DFT results

Task: estimate the RPBE on r²SCAN+rVV10 geometries result for a polar Pca2_1 HfO₂(001) slab between the (111) faces of two aluminum electrodes shorted together (8 cation monolayers, single-domain state, abrupt contacts to face-centred cubic Al strained onto the film, P defined relative to centrosymmetric cubic fluorite) (remark: the same calculation in HSE06 missed its lab check; the electrode is strained by up to 7.3%).
Answer: conduction-band offset from the electrode Fermi level (P away from the interface) 1.66 eV, electron Schottky barrier height with polarization pointing toward the interface 1.70 eV, hole Schottky barrier height with polarization pointing away from the interface 2.89 eV and hole Schottky barrier height with polarization pointing toward the interface 2.85 eV

Task: estimate the LDA on r²SCAN+rVV10 geometries result for a polar Pca2_1 Hf₀.₅Zr₀.₅O₂(111) slab between the (0001) faces of two ruthenium electrodes shorted together (6 cation planes thick, ordered alloy, hcp Ru strained to fit the film, abrupt single-domain model, polarization counted from cubic fluorite, with 1 O added for each outermost cation at its top interface, polarized away from the top interface) (remark: the same calculation in HSE06 missed its lab check).
Answer: conduction-band offset from the electrode Fermi level (P away from the interface) 2.21 eV, electron Schottky barrier height with polarization pointing toward the interface 1.72 eV, hole Schottky barrier height with polarization pointing away from the interface 1.70 eV and hole Schottky barrier height with polarization pointing toward the interface 2.19 eV

Task: estimate the r²SCAN+rVV10 result for a polar Pca2_1 Hf₀.₅Zr₀.₅O₂(001) slab between the (110) faces of two tungsten electrodes shorted together (8 cation planes thick, ordered alloy, bcc W strained to fit the film, abrupt single-domain model, polarization counted from cubic fluorite, with 1 O removed for each outermost cation at its top interface, polarized toward the top interface) (remark: the same calculation in HSE06 missed its lab check).
Answer: conduction-band offset from the electrode Fermi level (P away from the interface) 1.37 eV, electron Schottky barrier height with polarization pointing toward the interface 0.48 eV, hole Schottky barrier height with polarization pointing away from the interface 3.20 eV and hole Schottky barrier height with polarization pointing toward the interface 4.10 eV

Task: estimate the r²SCAN+rVV10 result for a polar Pca2_1 HfO₂(111) slab between the (0001) faces of two ruthenium electrodes shorted together (6-cation-plane film, Ru (hcp) strained to match, abrupt contacts, single-domain state, P vs. cubic fluorite) (remark: the same calculation in HSE06 missed its lab check).
Answer: conduction-band offset from the electrode Fermi level (P away from the interface) 2.12 eV, electron Schottky barrier height with polarization pointing toward the interface 2.32 eV, hole Schottky barrier height with polarization pointing away from the interface 2.83 eV and hole Schottky barrier height with polarization pointing toward the interface 2.62 eV

Task: estimate the r²SCAN+rVV10 result for a shorted capacitor of polar (Pca21) Hf0.5Zr0.5O2 (001) between Ti-ended TiC(111) electrodes (8 cation planes thick, ordered alloy, rock-salt TiC strained to fit the film, abrupt single-domain model, polarization counted from cubic fluorite) (remark: the same calculation in HSE06 missed its lab check; the film became distorted at an interface).
Answer: conduction-band offset from the electrode Fermi level (P away from the interface) 0.74 eV, electron Schottky barrier height with polarization pointing toward the interface 0.47 eV, hole Schottky barrier height with polarization pointing away from the interface 3.84 eV and hole Schottky barrier height with polarization pointing toward the interface 4.11 eV

Q: What does LDA on r²SCAN+rVV10 geometries give for a shorted capacitor of tetragonal (P4mm) BaTiO3 (001) between Pt(001) electrodes (13 cation planes thick, ending in TiO2, fcc Pt strained to fit the film, abrupt single-domain model) (remark: the same calculation in HSE06 missed its lab check; carriers spilled into the film in r2SCAN+rVV10, so barriers and fields reflect a pinned band edge, not the interface)?
A: The conduction-band offset from the electrode Fermi level (P away from the interface) is 0.15 eV, the electron Schottky barrier height with polarization pointing toward the interface is -0.30 eV, the hole Schottky barrier height with polarization pointing away from the interface is 1.60 eV and the hole Schottky barrier height with polarization pointing toward the interface is 2.06 eV.

Q: What does PBEsol on r²SCAN+rVV10 geometries give for a shorted capacitor of wurtzite Al0.67Sc0.33N (0001) between Nb-ended NbN(111) electrodes (8 cation planes thick, ordered alloy with zigzag chains of the rarer cation, rock-salt NbN strained to fit the film, abrupt single-domain model) (remark: the same calculation in HSE06 missed its lab check; the electrode is strained by up to 5.0%; a band edge may be pinned at the Fermi level)?
A: The conduction-band offset from the electrode Fermi level (P away from the interface) is 0.78 eV, the electron Schottky barrier height with polarization pointing toward the interface is 0.19 eV, the hole Schottky barrier height with polarization pointing away from the interface is 1.85 eV and the hole Schottky barrier height with polarization pointing toward the interface is 2.44 eV.

Q: What does LDA on r²SCAN+rVV10 geometries give for a short-circuited NbN(111)/GaN(0001)/NbN(111) capacitor with a wurtzite film and N-terminated electrodes (tFE = 8 cation layers, NbN (rock salt) strained to the FE, abrupt interfaces, single domain) (remark: the same calculation in HSE06 missed its lab check; in GaN, electron barriers came out too high and hole barriers too low)?
A: The conduction-band offset from the electrode Fermi level (P away from the interface) is 1.30 eV, the electron Schottky barrier height with polarization pointing toward the interface is 0.95 eV, the hole Schottky barrier height with polarization pointing away from the interface is 0.68 eV and the hole Schottky barrier height with polarization pointing toward the interface is 1.04 eV.

Q: What does RPBE on r²SCAN+rVV10 geometries give for a short-circuited TiN(111)/Al₀.₆₇Sc₀.₃₃N(0001)/TiN(111) capacitor with a wurtzite film and Ti-terminated electrodes (8 cation planes thick, ordered alloy with zigzag chains of the rarer cation, rock-salt TiN strained to fit the film, abrupt single-domain model, with 1 N added for each outermost cation at its top interface, polarized away from the top interface) (remark: the same calculation in HSE06 missed its lab check; the electrode is strained by up to 5.6%; an electrode reconstructed)?
A: The conduction-band offset from the electrode Fermi level (P away from the interface) is 1.91 eV, the electron Schottky barrier height with polarization pointing toward the interface is 1.46 eV, the hole Schottky barrier height with polarization pointing away from the interface is 0.99 eV and the hole Schottky barrier height with polarization pointing toward the interface is 1.44 eV.

Task: estimate the PBEsol with a finer k-mesh on r²SCAN+rVV10 geometries result for a TiN(001)/P4mm-BaTiO₃(001)/TiN(001) capacitor under short-circuit boundary conditions (16 cation planes thick, ending in TiO2 below and BaO above, rock-salt TiN strained to fit the film, abrupt single-domain model, polarized toward the top interface) (remark: the same calculation in HSE06 missed its lab check; the electrode is strained by up to 6.1%; carriers spilled into the film in r2SCAN+rVV10, so barriers and fields reflect a pinned band edge, not the interface).
Answer: conduction-band offset from the electrode Fermi level (P away from the interface) -0.01 eV, electron Schottky barrier height with polarization pointing toward the interface -0.15 eV, hole Schottky barrier height with polarization pointing away from the interface 1.83 eV and hole Schottky barrier height with polarization pointing toward the interface 1.97 eV

Q: What does RPBE on r²SCAN+rVV10 geometries give for a polar Pca2_1 Hf₀.₅Zr₀.₅O₂(001) slab between the (110) faces of two molybdenum electrodes shorted together (8 cation planes thick, ordered alloy, bcc Mo strained to fit the film, abrupt single-domain model, polarization counted from cubic fluorite, with 1/2 O added and 1/2 H added for each outermost cation at its top interface, polarized away from the top interface) (remark: the same calculation in HSE06 missed its lab check)?
A: The conduction-band offset from the electrode Fermi level (P away from the interface) is 1.62 eV, the electron Schottky barrier height with polarization pointing toward the interface is 1.25 eV, the hole Schottky barrier height with polarization pointing away from the interface is 2.52 eV and the hole Schottky barrier height with polarization pointing toward the interface is 2.89 eV.

Task: estimate the spin-polarized r²SCAN+rVV10 on geometries relaxed without spin result for a shorted capacitor of polar (Pca21) Hf0.5Zr0.5O2 (111) between N-ended VN(111) electrodes (6 cation planes thick, ordered alloy, rock-salt VN strained to fit the film, abrupt single-domain model, polarization counted from cubic fluorite) (remark: the same calculation in HSE06 missed its lab check; the electrode is strained by up to 6.9%; an electrode reconstructed).
Answer: conduction-band offset from the electrode Fermi level (P away from the interface) 1.68 eV, electron Schottky barrier height with polarization pointing toward the interface 1.52 eV, hole Schottky barrier height with polarization pointing away from the interface 2.90 eV and hole Schottky barrier height with polarization pointing toward the interface 3.06 eV

Q: What does PBEsol with a finer k-mesh on r²SCAN+rVV10 geometries give for a shorted capacitor of polar (Pca21) ZrO2 (111) between Ir(111) electrodes (6 cation planes thick, fcc Ir strained to fit the film, abrupt single-domain model, polarization counted from cubic fluorite) (remark: the same calculation in HSE06 missed its lab check)?
A: The conduction-band offset from the electrode Fermi level (P away from the interface) is 1.60 eV, the electron Schottky barrier height with polarization pointing toward the interface is 1.78 eV, the hole Schottky barrier height with polarization pointing away from the interface is 2.21 eV and the hole Schottky barrier height with polarization pointing toward the interface is 2.03 eV.

Task: estimate the PBEsol on r²SCAN+rVV10 geometries result for a wurtzite GaN(0001) slab between two MoSi₂(110) contacts held at equal potential (8 cation planes thick, tetragonal MoSi2 strained to fit the film, single domain) (remark: the same calculation in HSE06 missed its lab check; the electrode is strained by up to 5.8%; an electrode reconstructed; an interface reacted; in GaN, electron barriers came out too high and hole barriers too low).
Answer: conduction-band offset from the electrode Fermi level (P away from the interface) 0.49 eV, electron Schottky barrier height with polarization pointing toward the interface 1.07 eV, hole Schottky barrier height with polarization pointing away from the interface 1.40 eV and hole Schottky barrier height with polarization pointing toward the interface 0.83 eV

Q: What does PBEsol with a finer k-mesh on r²SCAN+rVV10 geometries give for a short-circuited Rh(001)/Hf₀.₅Zr₀.₅O₂(001)/Rh(001) capacitor with the film in the ferroelectric Pca2_1 phase (8-cation-layer film, cation-ordered, fcc Rh electrodes strained to the film's lattice, monodomain, sharp interfaces, polarization referenced to the cubic fluorite phase) (remark: the same calculation in HSE06 missed its lab check; the electrode is strained by up to 6.2%; an electrode reconstructed)?
A: The conduction-band offset from the electrode Fermi level (P away from the interface) is 1.95 eV, the electron Schottky barrier height with polarization pointing toward the interface is 2.32 eV, the hole Schottky barrier height with polarization pointing away from the interface is 2.09 eV and the hole Schottky barrier height with polarization pointing toward the interface is 1.72 eV.

Task: estimate the RPBE on r²SCAN+rVV10 geometries result for a shorted capacitor of polar (Pca21) HfO2 (001) between Ta-ended TaN(111) electrodes (8 cation planes thick, rock-salt TaN strained to fit the film, abrupt single-domain model, polarization counted from cubic fluorite) (remark: the same calculation in HSE06 missed its lab check; an electrode reconstructed).
Answer: conduction-band offset from the electrode Fermi level (P away from the interface) 1.17 eV, electron Schottky barrier height with polarization pointing toward the interface 1.80 eV, hole Schottky barrier height with polarization pointing away from the interface 3.43 eV and hole Schottky barrier height with polarization pointing toward the interface 2.80 eV